First-principles data

Pd2AuSbSn [P3m1] by MACE-MPA-0 (machine-learned potential) -> energy of formation -0.33 eV/atom
La2SnN [R-3m] by r2SCAN meta-GGA -> volume 25.3 Å³/atom